Computed values

r2SCAN+rVV10 predicts that iron diindium tetraselenide (R3m, rhombohedral) has a net magnetization of 0.0 μB/atom.
r²SCAN gives Ag3 Ho4 Os1 (Im-3m, cubic) (remark: 4f moments left out) a net magnetization of 0.0 μB/atom.
r2SCAN+rVV10 predicts that Fe2 P2 S7 Sr8 (C2/m, monoclinic) has a net magnetization of 0.0 μB/atom.
r²SCAN predicts that Co4 Ga1 Mn2 P1 (I4₁/amd, tetragonal) has a net magnetization of 1.3 μB/atom.
r²SCAN predicts that thallic fluoride (R-3c, rhombohedral) has a net magnetization of 0.0 μB/atom.
r²SCAN predicts that Ba1 Na1 O6 Ta2 (P6₃/mmc, hexagonal) has a net magnetization of 0.0 μB/atom.
r2SCAN+rVV10 predicts that Ag2 Nb1 S4 Ta1 (P3m1, trigonal) has a net magnetization of 0.0 μB/atom.
r2SCANh predicts that Li2 O4 Sr1 Ti1 (I-42m, tetragonal) has a net magnetization of 0.0 μB/atom.
r²SCAN predicts that Mg4 O9 Sb2 (P-3c1, trigonal) has a net magnetization of 0.0 μB/atom.
r²SCAN predicts that C1 Zn2 (Pn-3m, cubic) has a net magnetization of 0.0 μB/atom.
r²SCAN gives As1 La5 Pb3 (P6₃/mcm, hexagonal) a net magnetization of 0.0 μB/atom.
r²SCAN gives Cu4 Mn3 O12 Th1 (Im-3, cubic) (remark: the magnetic order is undecided) a net magnetization of 0.0 μB/atom.
r2SCAN+U predicts that MgGaCrO4 (P-4m2) has a net magnetization of 0.0 μB/atom.
r²SCAN predicts that Au1 H1 P1 (C2/c, monoclinic) has a net magnetization of 0.0 μB/atom.
PBE predicts that La3 Nb1 Sb5 (P6₃/mcm, hexagonal) has a net magnetization of 0.0 μB/atom.
r2SCAN+rVV10 predicts that Ba3 O7 Os2 (I4/mmm, tetragonal) (remark: the magnetic order is undecided) has a net magnetization of 0.3 μB/atom.
r²SCAN gives Ni3 P1 Si2 W3 (P-62m, hexagonal) a net magnetization of 0.0 μB/atom.
r2SCAN+rVV10 gives Cr1 Li1 P2 Se6 (C2, monoclinic) (remark: the magnetic order is undecided) a net magnetization of 0.3 μB/atom.
r2SCAN+D4 gives Cl2 Te2 W1 Zn1 (P3m1, trigonal) a net magnetization of 0.0 μB/atom.
r2SCAN+rVV10 predicts that Sn2P2S6 (P-1) has a net magnetization of 0.0 μB/atom.
r2SCAN+rVV10 gives F7 Ga2 Tl1 (C2/m, monoclinic) a net magnetization of 0.0 μB/atom.
r2SCAN+rVV10 predicts that Be10 C7 Ta2 (P-3m1, trigonal) has a net magnetization of 0.0 μB/atom.
r2SCAN+rVV10 gives Br1 I1 Zr1 (R-3, rhombohedral) a net magnetization of 0.0 μB/atom.
r²SCAN predicts that Mn5 N1 Na5 P4 (C2/m, monoclinic) has a net magnetization of 0.0 μB/atom.
r²SCAN gives SrRu2O6 (P-31m) a net magnetization of 0.0 μB/atom.
r²SCAN predicts that Bi4 Mn4 Ni1 (P6₃/mmc, hexagonal) has a net magnetization of 1.8 μB/atom.
r2SCAN+rVV10 gives Cs1 K2 P1 (P-3m1, trigonal) a net magnetization of 0.0 μB/atom.
r2SCAN+rVV10 gives Be3 Mo4 S11 (P-6, hexagonal) a net magnetization of 0.0 μB/atom.
r²SCAN gives Au4 In4 K1 (I422, tetragonal) a net magnetization of 0.0 μB/atom.
PBE gives In1 Pt1 Sc1 (Pnma, orthorhombic) a net magnetization of 0.0 μB/atom.
r2SCAN+U predicts that B3 O6 V1 (C2/c, monoclinic) has a net magnetization of 0.0 μB/atom.
r²SCAN gives anti-CdI2-type disilver monofluoride a net magnetization of 0.0 μB/atom.